Ti2MgH6 in P-3m1, No. 164 by DFT-PBE => ρ 3.08 g/cm^3, E_hull (compound itself excluded from the hull) 15 meV atom⁻¹, crystal binding energy relative to isolated atoms 3.23 eV per atom, density of states at the Fermi energy 0.25 per eV per atom
HgGa2O2Se2 in P21 by DFT-r2SCAN => ρ 6.34 g/cm^3, E_hull (compound itself excluded from the hull) 85 meV atom⁻¹, crystal binding energy relative to isolated atoms 3.57 eV per atom
Be2La4Sb5As3 in Pmm2, No. 25 by r²SCAN+rVV10 => ρ 6.59 g/cm^3, E_hull (compound itself excluded from the hull) 35 meV atom⁻¹, crystal binding energy relative to isolated atoms 4.40 eV per atom, density of states at the Fermi energy 0.23 per eV per atom
Li2MgCoN2 in I-42d by DFT-r2SCAN => ρ 3.59 g/cm^3, E_hull (compound itself excluded from the hull) 97 meV atom⁻¹, crystal binding energy relative to isolated atoms 3.62 eV per atom
Ni5Sr2O12 in P-1, No. 2, without spin polarization by r²SCAN+rVV10 => ρ 4.81 g/cm^3, crystal binding energy relative to isolated atoms 4.78 eV per atom
FeMgF6 in C2, No. 5 by r²SCAN+U => ρ 3.06 g/cm^3, E_hull (compound itself excluded from the hull) 95 meV atom⁻¹
Cu5LaAs3 in Cmcm, No. 63 by DFT-r2SCAN => ρ 7.66 g/cm^3, E_hull (compound itself excluded from the hull) 25 meV atom⁻¹, crystal binding energy relative to isolated atoms 3.97 eV per atom, density of states at the Fermi energy 0.26 per eV per atom
TcWNa2O6 in P-1, No. 2 by r²SCAN+U => ρ 6.24 g/cm^3, E_hull (compound itself excluded from the hull) 17 meV atom⁻¹